compound; space group; case; method; transition level ε(+2/+1) measured from the VBM [eV]; transition level ε(+2/+1) measured down from the CBM [eV]; transition level ε(+1/0) measured from the VBM [eV]; transition level ε(+1/0) measured down from the CBM [eV]; transition level ε(0/−1) measured from the VBM [eV]; transition level ε(0/−1) measured down from the CBM [eV]
lead(II) titanate; #15; antisite titanium on the lead sublattice; r²SCAN with HSE06 band edges; 2.99; 0.86; 3.25; 0.60; 3.45; 0.40